DFT results

* Sc₃ZrN [R-3m]: r²SCAN enthalpy of formation -0.8 eV atom⁻¹
* Hf₈HgZn₂C₆Bi [Pmm2]: r²SCAN enthalpy of formation -0.8 eV atom⁻¹
* LiMg₃InO₅ [Cmcm]: r2SCAN+rVV10 enthalpy of formation -2.6 eV atom⁻¹
* Rb₂CuZn₂Ga₂AlS₈ [Cc]: r²SCAN enthalpy of formation -1.1 eV atom⁻¹